Simulation summary

Formula  Symmetry  System  Method  Remark  Result
cubic Sc2O3  Ia-3  F on O's site next to F on O's site, charge -2, atom: F with 3 Sc at 2.13 to 2.19 Å, 1 F at 2.38 Å and 3 O at 2.40 to 2.74 Å, part of the defect  r2SCAN ΔSCF  such values missed their lab check, which had only other elements  ΔE_B(F 1s) relative to F_O (q = +1) -2.42 eV; initial-state term of ΔE_B(F 1s) (reference: F on the O site, defect charge +1) -2.18 eV; final-state contribution to the F 1s core-level shift relative to F on the O site in charge state +1 -0.24 eV
(2×1)-reconstructed Si0.5Ge0.5(100) with each dimer atom capped by a single H  -  F atom (in F5W; bonded to W; one of 5 alike) of the adsorbed product of the step Si-H* + WF6 → Si-WF5* + HF, coverage = 0.82/nm2  HSE06 ΔSCF on r2SCAN+rVV10 geometries  not checked against measurements; one random arrangement of the alloy; the product may have lower forms; less sure, as electrons probably drifted into a level that the hole pulls down  ΔBE(F 1s) vs. F bonded to W in WF6(g) -3.74 eV
bare Al(111)  -  F atom (bonded to Al of the surface) of reacted ClF3 (split into Cl (on Al) and 3 × F (on Al)), coverage 0.91 per nm²  r2SCAN ΔSCF on r2SCAN+rVV10 geometries  not checked against measurements; other products may be lower  ΔE_B(F 1s) + Φ(adsorbate-free surface), relative to the average over 3 F bonded to Cl in gaseous ClF3 -4.30 eV; initial-state part of the F 1s shift (relative to F bonded to Cl in gaseous ClF3, a mean over 3 such atoms, after adding the adsorbate-free surface's work function) -3.24 eV; final-state (screening) part of the F 1s shift (relative to F bonded to Cl in gaseous ClF3, a mean over 3 such atoms, after adding the adsorbate-free surface's work function) -1.06 eV
am-InGaZnO4 with a surface OH concentration of 6.9 per nm²  -  F atom (in C5HF6O2; bonded to C; one of 6 alike) of reacted hexafluoroacetylacetone (enol) (split into C5HF6O2 (on Ga) and H (on O)), coverage = 0.86/nm2  PBEsol ΔSCF on r2SCAN+rVV10 geometries  not checked against measurements; one small patch, and a learned potential made the glass; the surface is metastable, as it has a lower form; other products may be lower  F 1s binding energy shift with respect to F bonded to C in Hhfac vapor, average of 6 like atoms -1.09 eV
clean (101) face of TiO2 in the anatase structure  -  F atom (bonded to Mo; F-Mo 1.83 Å; one of 2 alike) of intact adsorbed MoF6, coverage = 0.86/nm2  HSE06 ΔSCF on r2SCAN+rVV10 geometries  not checked against measurements; at best metastable, as a reacted form is lower  ΔBE(F 1s) vs. F bonded to Mo in MoF6(g) -2.39 eV
Si(111), with one H on each top Si atom  -  F atom (bonded to Si of the surface; one of 2 alike) of reacted ClF3 (split into ClF (with no bond to the surface) and 2 × F (on Si)), coverage 0.87 per nm²  PBEsol ΔSCF on r2SCAN+rVV10 geometries  not checked against measurements; other products may be lower  F 1s chemical shift referenced to gas-phase ClF3, mean of 3 F bonded to Cl -3.12 eV
bare monoclinic HfO2(001)  -  F atom (bonded to C, and to Hf of the surface; F-C 1.43 Å, F-surface Hf 2.43 Å) of intact adsorbed hexafluorobutadiene, coverage 0.95 per nm²  HSE06 ΔSCF on r2SCAN+rVV10 geometries  not checked against measurements; the surface is metastable, as it has a lower form; at best metastable, as a reacted form is lower; a bond of the surface opens  ΔBE(F 1s) vs. F bonded to C at 1.35 Å in C4F6(g) -0.83 eV
bare monoclinic ZrO2(-111)  -  F atom (in F3S; bonded to S, and to Zr of the surface; F-S 1.86 Å, F-surface Zr 2.29 Å) of reacted SF4 (split into F3S (on O and Zr) and F (on Zr)), coverage 0.75 per nm²  PBEsol ΔSCF on r2SCAN+rVV10 geometries  not checked against measurements; other products may be lower  F 1s chemical shift referenced to gas-phase SF4, mean of 4 F bonded to S -3.41 eV
wurtzite BeO  P63mc  F on O's site next to F on O's site, charge 0, atom: F with 3 Be at 1.53 to 1.85 Å, part of the defect  PBEsol ΔSCF on r2SCAN geometries  such values missed their lab check, which had only other elements  ΔE_B(F 1s) relative to F_O (q = +1) -2.28 eV
NH2-terminated AlN(0001) with NH3 replacing NH2 on one in four of the top Al atoms  -  F atom (in C4HF5; bonded to C; F-C 1.39 Å; one of 3 alike) of reacted hexafluorobutadiene (split into C4HF5 (with H from the slab, on N) and F (with no bond to the surface)), coverage = 1.00/nm2  PBEsol ΔSCF on r2SCAN+rVV10 geometries  not checked against measurements; the slab has an unscreened polarization field; other products may be lower  F 1s chemical shift referenced to gas-phase C4F6, mean of 6 F bonded to C -4.23 eV
TaN(100) (cubic, clean, distorted)  -  F atom (bonded to C, and to Ta of the surface) of intact adsorbed CHF3, coverage = 0.65/nm2  r2SCAN ΔSCF on r2SCAN+rVV10 geometries  not checked against measurements; the thin slab distorts; the surface is metastable, as it has a lower form; the slab is probably too thin, so it may be 0.4 eV off  ΔBE(F 1s) vs. F bonded to C in CHF3(g) (adsorbate-free surface work function Φ added) -1.99 eV; F 1s BE shift, initial-state part (adsorbate-free surface WF added, reference: F bonded to C in gas-phase CHF3) 0.99 eV; electronic relaxation part of the work-function-corrected fluorine 1s XPS shift vs. F attached to C in CHF3 vapour (Φ of the adsorbate-free surface added) -2.98 eV
La2O3(0001) (hexagonal phase, clean surface)  -  F atom (in F5Mo; bonded to Mo; one of 2 alike) of reacted MoF6 (split into F5MoO (with O from the slab, on La) and F (on La)), coverage = 0.83/nm2  PBEsol ΔSCF on r2SCAN+rVV10 geometries  not checked against measurements; other products may be lower; a little less sure, as it converged slowly  ΔBE(F 1s) vs. F bonded to Mo in MoF6(g) -2.79 eV
α-cristobalite SiO2(101) slab terminated by 2.4 Me3SiO and 2.4 OH groups per nm² of surface  -  F atom (bonded to Si; one of 2 alike) of intact adsorbed SiF2, coverage = 0.61/nm2  PBEsol ΔSCF on r2SCAN+rVV10 geometries  not checked against measurements; one of several forms of this termination; at best metastable, as a reacted form is lower  ΔBE(F 1s) vs. F bonded to Si in SiF2(g) -2.62 eV
clean Ta(110)  -  F atom (bonded to 3 Ta of the surface) of reacted SiF4 (split into F3Si (on Ta) and F (on Ta)), coverage = 0.81/nm2  RPBE ΔSCF on r2SCAN+rVV10 geometries  not checked against measurements; other products may be lower  ΔBE(F 1s) vs. F bonded to Si in SiF4(g) (adsorbate-free surface work function Φ added) -4.35 eV
clean bixbyite In2O3(111) surface  -  F atom (bonded to 2 In of the surface) of reacted XeF2 (split into FXe (on O) and F (on In)), coverage = 0.56/nm2  PBEsol ΔSCF on r2SCAN+rVV10 geometries  not checked against measurements; other products may be lower  ΔBE(F 1s) vs. F bonded to Xe in XeF2(g) -2.85 eV
Mo(110) with half a monolayer of O adsorbed at three-fold hollows in a (2×1) pattern  -  F atom (bonded to C) of intact adsorbed CF2, coverage = 0.89/nm2  RPBE ΔSCF on r2SCAN+rVV10 geometries  not checked against measurements  ΔBE(F 1s) vs. F bonded to C in CF2(g) (adsorbate-free surface work function Φ added) -4.77 eV
bare α-Al2O3(0001)  -  F atom (bonded to Si) of intact adsorbed SiF2, coverage 0.73 per nm²  PBEsol ΔSCF on r2SCAN+rVV10 geometries  not checked against measurements; partly dissociated, with a bond stretched by over 18%; at best metastable, as a reacted form is lower  ΔBE(F 1s) vs. F bonded to Si in SiF2(g) -2.39 eV
rhombohedral LaAlO3  R-3c  F on O's site next to Mg on Al's site, charge 0, atom: F with 1 Al at 1.94 Å, 1 Mg at 2.02 Å and 4 La at 2.59 to 2.91 Å, part of the defect  r2SCAN ΔSCF  such values missed their lab check, which had only other elements  ΔE_B(F 1s) relative to F_O (q = +1) -0.17 eV; initial-state term of ΔE_B(F 1s) (reference: F on the O site, defect charge +1) -0.29 eV; final-state contribution to the F 1s core-level shift relative to F on the O site in charge state +1 0.12 eV
bare Rh(111)  -  F atom (in F5W; bonded to W, and to Rh of the surface; one of 2 alike) of the adsorbed product of the step WF6 → WF5* + F*, coverage 1.01 per nm²  RPBE ΔSCF on r2SCAN+rVV10 geometries  not checked against measurements; the product may have lower forms  ΔBE(F 1s) vs. F bonded to W in WF6(g) (adsorbate-free surface work function Φ added) -4.17 eV
bare rutile SnO2(110)  -  F atom (in C5HF6O2; bonded to C; one of 6 alike) of reacted hexafluoroacetylacetone (enol) (split into C5HF6O2 (on Sn) and H (on O)), coverage 0.78 per nm²  r2SCAN ΔSCF on r2SCAN+rVV10 geometries  not checked against measurements; other products may be lower  F 1s binding energy shift with respect to F bonded to C in Hhfac vapor, average of 6 like atoms -0.75 eV; initial-state part of the F 1s shift (relative to F bonded to C in gaseous Hhfac, a mean over 6 such atoms) 0.29 eV; final-state (screening) part of the F 1s shift (relative to F bonded to C in gaseous Hhfac, a mean over 6 such atoms) -1.04 eV
bare β-Si3N4(0001)  -  F atom (bonded to Si of the surface) of reacted SiF4 (split into F3Si (on N and Si) and F (on Si)), coverage 0.67 per nm²  HSE06 ΔSCF on r2SCAN+rVV10 geometries  not checked against measurements; the surface is metastable, as it has a lower form; other products may be lower  ΔBE(F 1s) vs. F bonded to Si in SiF4(g) -2.81 eV
Ru(0001)-p(2×2)-O (θ = 1/4, hcp sites)  -  F atom (in C4F5; bonded to C; F-C 1.31 Å) of reacted hexafluorobutadiene (split into F (on Ru) and C4F5 (on O and Ru)), coverage = 0.99/nm2  PBEsol ΔSCF on r2SCAN+rVV10 geometries  not checked against measurements; other products may be lower  E_B(F 1s) plus adsorbate-free surface work function, minus E_B of F bonded to C in gaseous C4F6 (F–C 1.31 Å) -2.74 eV
bare (010) face of beta-Ga2O3  -  F atom (bonded to 2 Ga of the surface; one of 3 alike) of reacted NF3 (split into NO (with O from the slab, with no bond to the surface) and 3 × F (on Ga)), coverage = 0.73/nm2  r2SCAN ΔSCF on r2SCAN+rVV10 geometries  not checked against measurements; the surface is metastable, as it has a lower form; other products may be lower  ΔBE(F 1s) vs. F bonded to N in NF3(g) -3.61 eV; initial-state contribution to the fluorine 1s chemical shift from fluorine bonded to nitrogen in NF3 vapour -1.71 eV; final-state effect on the F 1s core-electron binding energy shift from F bonded to N in gaseous NF3 -1.90 eV
bare GaN(10-10) surface  -  F atom (bonded to Ga of the surface; F-surface Ga 1.74 Å) of reacted NF3 (split into N2 (with N from the slab, on Ga) and 3 × F (on Ga)), coverage = 1.01/nm2  r2SCAN ΔSCF on r2SCAN+rVV10 geometries  not checked against measurements; other products may be lower  ΔBE(F 1s) vs. F bonded to N in NF3(g) -5.75 eV; initial-state contribution to the fluorine 1s chemical shift from fluorine bonded to nitrogen in NF3 vapour -3.89 eV; final-state effect on the F 1s core-electron binding energy shift from F bonded to N in gaseous NF3 -1.86 eV
bare Cu(111)  -  F atom (bonded to I, and to Cu of the surface; F-I 2.01 Å, F-surface Cu 2.27 Å; one of 2 alike) of intact adsorbed IF5, coverage 1.14 per nm²  r2SCAN ΔSCF on r2SCAN+rVV10 geometries  not checked against measurements; partly dissociated, with a bond stretched by over 18%  ΔE_B(F 1s) + Φ(adsorbate-free surface), relative to the average over 5 F bonded to I in gaseous IF5 -4.50 eV; initial-state part of the F 1s shift (relative to F bonded to I in gaseous IF5, a mean over 5 such atoms, after adding the adsorbate-free surface's work function) -1.22 eV; final-state (screening) part of the F 1s shift (relative to F bonded to I in gaseous IF5, a mean over 5 such atoms, after adding the adsorbate-free surface's work function) -3.28 eV